DFT results

## CoNi2Cu3Al6 (Cmmm), Al(Cu) (q = 0) (next to 8 Al, 3 Cu and 3 Ni), 24-atom host supercell
LDA results
N(E) within ~0.4 eV of EF: 0.287 states/eV per atom
net spin magnetisation per cell: 0.000 Bohr magnetons
max. atomic spin moment ms: 0.001 Bohr magnetons

## Ba3Cr2O8 (R-3m), La substituting for Ba (6-fold site), 1 in 6
r²SCAN results
remark: doubtful: the cells may differ in a second way, such as a distortion that only some of them made, so their differences needn't come from the stated change
N(E) within ~0.4 eV of EF: 0.302 states/eV per atom

## L10 AuCu (P4/mmm)
LDA results
N(E) within ~0.4 eV of EF: 0.296 states/eV per atom

## theta-Al2Cu (I4/mcm), Ni substituting for Al, 3.12% Ni
HISS results
N(E) within ~0.4 eV of EF: 0.272 states/eV per atom

## Au2Cu2Sn (P4/mbm)
PBEsol results
N(E) within ~0.4 eV of EF: 0.268 states/eV per atom

## Sr2NiCuP2 (P-6m2), neutral P interstitial, 24-atom cell
BEEF-vdW results
N(E) within ~0.4 eV of EF: 0.300 states/eV per atom

## L12 TaRh3 (Pm-3m), Bi substituting for Ta, 1 in 8
LDA results
N(E) within ~0.4 eV of EF: 0.660 states/eV per atom

## Nb3MoN4 (Amm2), C(N) (next to 1 Mo and 5 Nb), C doping level: 8.33%
AM05 results
N(E) within ~0.4 eV of EF: 0.213 states/eV per atom

## Mg3LaAl8 (P3), neutral Mg-on-Al antisite (site 2 of 4), 36-atom cell
PBEsol results
N(E) within ~0.4 eV of EF: 0.435 states/eV per atom

## HfZr3Ta2N6 (Cm), neutral Hf-on-Ta antisite (site 1 of 2), 36-atom cell
HSE06 results
N(E) within ~0.4 eV of EF: 0.266 states/eV per atom

## phi-AgIn2 (I4/mcm)
r2SCAN+SOC results
N(E) within ~0.4 eV of EF: 0.378 states/eV per atom

## Ca2InBiN (P4/mmm), Ca(In) (q = 0), 30-atom host supercell
HISS results
N(E) within ~0.4 eV of EF: 0.134 states/eV per atom

## Zr2CuS4 (I41/amd)
optPBE-vdW results
N(E) within ~0.4 eV of EF: 0.403 states/eV per atom

## Ba4SrCa3 (P4/mmm)
r2SCAN+SOC results
N(E) within ~0.4 eV of EF: 1.529 states/eV per atom

## rock-salt ZrC (Fm-3m), Rh substituting for Zr, 1 in 16
r²SCAN results
N(E) within ~0.4 eV of EF: 0.249 states/eV per atom

## TiNbMo6 (P4/mmm), W(Mo) (site 2 of 3), 1 of 24 replaced
HSE06 results
N(E) within ~0.4 eV of EF: 0.524 states/eV per atom

## beta-niobium subcarbide (P-31m), Zr(Nb), 1 of 18 replaced
HSE06 results
N(E) within ~0.4 eV of EF: 0.378 states/eV per atom

## YMnCo4 (F-43m), neutral Y vacancy, 24-atom cell
HSE06 results
N(E) within ~0.4 eV of EF: 0.376 states/eV per atom
spin polarization around the Fermi energy: -37.33 %
max. atomic spin moment ms: 4.198 Bohr magnetons

## Ti3AlC2 (P63/mmc), Au substituting for Al, 25% Au
r²SCAN results
N(E) within ~0.4 eV of EF: 0.353 states/eV per atom

## BaCu2P2 (P4/nmm)
PBEsol results
N(E) within ~0.4 eV of EF: 0.345 states/eV per atom

## NiAgS4 (P2/c), v(Ag) (q = 0), 24-atom host supercell
r2SCAN+rVV10 results
N(E) within ~0.4 eV of EF: 0.573 states/eV per atom

## Mg6IrZn (I4/mmm)
optB88-vdW results
N(E) within ~0.4 eV of EF: 0.322 states/eV per atom

## Nb9Pd25Ge2 (Cm), short dopant–dopant distance
HSE06 results
N(E) within ~0.4 eV of EF: 0.438 states/eV per atom

## CSi7 (P-4m2)
SCAN results
N(E) within ~0.4 eV of EF: 0.049 states/eV per atom